First-principles data

- amorphous In-Ga-O with In:Ga = 3:1, O atom (bonded to 3 In at 2.14 to 2.18 Å), non-defective cell, melt-quench realization 4: r2SCAN with semicore states (remark: such values missed their lab check; a learned potential made the glass) C_Q(¹⁷O) 4.96 MHz
- solid-state W(C5H5)(CO)3H, molecular crystal, space group P21/c, Z = 4 in the primitive cell: rev-vdW-DF2 (remark: this method missed its lab check on differences between like compounds; probably too high, as the crystal has no thermal expansion or disorder) molar sublimation entropy Δ_subS_m(298 K, 1 bar) 200 J/(mol K)
- Ni(111) with adsorbed PH3 and no other surface species or termination layer, coverage 1.20 per nm², reacted: split into PH (on Ni) and 2 × H (on Ni), 2 P-H bonds opened: RPBE (remark: the same calculation in r2SCAN+rVV10 missed its lab check; other products may be lower) reactive adsorption energy from the gas (negative if exothermic) -1.83 eV
- monoclinic ZrO2 [P21/c], titanium replacing zirconium paired with a missing zirconium atom, lowest-energy structure taken separately for each charge: HSE06 hybrid DFT (remark: not checked against measurements) minimum eigenvalue of the elastic dipole tensor P(q = -4), electron chemical potential at the VBM (positive for a defect that expands the host) -2.6 eV, intermediate principal value of the elastic dipole tensor (positive = expansive) for charge state -4, Fermi level at the VBM 2.3 eV, elastic dipole tensor, max. principal value (q = -4, E_F at VBM, > 0 for expansion) 19.1 eV
- clean AlN(10-10), O atom (bonded to C) of intact adsorbed CO, adsorbed at a surface density of 1.08 × 10¹⁴ per cm²: HSE06 ΔSCF on r2SCAN+rVV10 geometries (remark: not checked against measurements; less sure, as electrons probably drifted into a level that the hole pulls down) O 1s core-level shift with respect to C-bound O in gaseous CO -3.08 eV
- low-density amorphous InGaZnO4 (5.53 g/cm³), In atom (bonded to 4 O at 2.05 to 2.11 Å), non-defective cell, melt-quench realization 3: r2SCAN meta-GGA (remark: such values missed their lab check, which had only other elements; a learned potential made the glass) indium-115 quadrupolar coupling C_Q -137 MHz, asymmetry parameter of the nuclear quadrupole interaction 0.54
- Cl2 adsorbed on bare θ-TaN(0001), ending in Ta, coverage 1.12 per nm², reacted: split into 2 × Cl (on Ta), 1 Cl-Cl bond opened: r2SCAN+rVV10 (remark: the surface is metastable, as it has a lower form) non-local dispersion part of the adsorption energy -0.37 eV
- RuAl (CsCl prototype), Σ3 (112)[1-10] symmetric tilt grain boundary, Mg on Al site, 0.87 nm² per solute atom: GGA-PBEsol (remark: not checked against measurements) impurity segregation energy at the most favourable site with respect to a substitutional lattice site in bulk RuAl (negative = exothermic) -0.31 eV
- aqueous cleavage of the Si-O bond of Si(OH)2(O⁻)-OSiH3 (a cluster model of SiO2 in an alkali) by HF2⁻, 3 additional explicit H₂O, etchant at 1 mol L⁻¹, associative reaction path: r2SCAN-D4/SMD//B3LYP-D4 (remark: this method missed its lab check; continuum solvation is poor at so high a charge) free energy of the pre-reaction complex with respect to the isolated reactants at 25 °C -44.2 kJ/mol, ΔG of TS1 for Si-F bond formation at 25 °C with respect to the separate reactants -3.3 kJ/mol, free energy ΔG of the reaction intermediate referenced to infinitely separated reactants (adduct, 25 °C) -16.4 kJ/mol, G_rel(TS2) at 25 °C (Si–O bond rupture, isolated reactants = 0) 13.5 kJ/mol, Gibbs free energy change from the separated reactants to the product complex at 25 °C -33.6 kJ/mol
- amorphous In-Ga-Zn oxide (In:Ga:Zn = 2:1:2), O atom (bonded to 1 In and 3 Zn; 3.88 Å from the defect) at interstitial H (charge -1; as a hydroxyl; nearest metals Ga at 2.4 Å, Zn at 2.4 Å, Zn at 2.6 Å, Zn at 2.7 Å and Zn at 2.9 Å): r2SCAN meta-GGA (remark: not checked against measurements; a learned potential made the glass; metals trap two of the electrons, and in HSE06 such forms are almost never as stable as charge +1; includes a lasting rearrangement of the glass; without the cell's charged background, about 0.2 eV higher per unit of positive charge; with the core hole its sign may differ) initial-state ΔBE(O 1s) vs. the O mean in the defect-free film -0.46 eV, initial-state O 1s core-level binding energy shift relative to the same atom in the defect-free structure -0.36 eV
- low quartz (SiO2), missing oxygen atom, spin-polarized, total moment 0 μB at charge state 0 and 1 μB at charge state -1: HSE06 + one-dimensional multiphonon theory (remark: the same atoms are lower as another defect; from an extrapolated curve; such values missed their lab check badly, and real capture can be far faster) electron capture cross-section σ_n at 300 K via direct multiphonon emission, defect charge q = 0 before capture 7.4e-23 cm², electron capture cross-section σ_n at 450 K via direct multiphonon emission, defect charge q = 0 before capture 6.8e-21 cm², direct multiphonon electron capture coefficient at 300 K for the defect in charge state 0 1.2e-15 cm³/s, activation energy of the electron capture cross-section near 300 K, charge state 0 0.34 eV
- [Si(C2HO4)(OH)3(H2O)] in water, trigonal bipyramidal, singlet, ligand bound by 1 carboxyl O, protonated at carboxyl O; ligand, in any protonation state: oxalate: ωB97M-V/SMD//B3LYP-D4 with no outer waters ε_HOMO -10.664 eV, energy of the lowest unoccupied molecular orbital (which may be diffuse) 0.392 eV, continuum solvation energy -103.3 kJ/mol, molecular dipole moment 9.14 D